Calculated properties

Crystal & Space group & Functional & Result \\
\hline
Ra2GdCu2CoO7 & Pmmm & r2SCAN+U & electron mass (along b) 0.36 m_e; electron mass (along a) 1.0 m_e; electron mass (along c) 4.7 m_e \\
N2S3Cl2 & P21 & r2SCAN+rVV10 & electron mass (at 4° from a) 0.67 m_e; electron mass (along b) 3.0 m_e; electron mass (at 4° from the normal to the ab plane) 11 m_e \\
orthorhombic SrMgSnSe4 & Fdd2 & r2SCAN+rVV10 & electron mass (along c) 1.5 m_e; electron mass (along b) 1.7 m_e; electron mass (along a) 2.5 m_e \\
Rb2NaFeO3 & Cmme & r2SCAN+U & electron mass (along a) 0.72 m_e; electron mass (along c) 1.1 m_e; electron mass (along b) 2.2 m_e \\
tetragonal InMoSbO6 & P42nm & r²SCAN & electron mass (in the ab plane) 9.3 m_e; electron mass (along c) 6.1 m_e \\
monoclinic KLiCeS3 & P21/m & r2SCAN+rVV10 & electron mass (along b) 27 m_e \\
triclinic C12H14N2O4Zn & P-1 & r2SCAN+rVV10 & electron mass (at 2° from a) 2.5 m_e; electron mass (at 19° from the normal to the ac plane) 12 m_e; electron mass (at 16° from [01−1]) 39 m_e \\
monoclinic NiN2S2 & C2/m & r2SCAN+rVV10 & electron mass (along a) 0.62 m_e; electron mass (along b) 0.65 m_e; electron mass (normal to the ab plane) 39 m_e \\
LaGdCl3 & C2/m & r2SCAN+rVV10 & electron mass (normal to the ab plane) 4.1 m_e; electron mass (along b) 4.5 m_e; electron mass (along a) 6.6 m_e \\
tetragonal Ca3MgS4 & P4/mmm & r²SCAN & electron mass (in the ab plane) 0.32 m_e; electron mass (along c) 9.5 m_e \\
monoclinic Mn3SnO8 & P2 & r2SCAN+U & electron mass (along b) 1.0 m_e; electron mass (at 22° from a) 1.5 m_e; electron mass (at 19° from [101]) 4.1 m_e \\
orthorhombic Mg2(OH)3Cl & Pnma & r²SCAN & electron mass (along c) 0.43 m_e; electron mass (along a) 0.44 m_e; electron mass (along b) 0.45 m_e \\